{"compound": "MnMoFe2As4", "space_group": "Pm", "method": "DFT-PBEsol", "magnetic moment [μB/atom]": 0.54}
{"compound": "Sr2FeCrSe6", "space_group": "Fm-3m", "method": "AM05", "magnetic moment [μB/atom]": 0.64}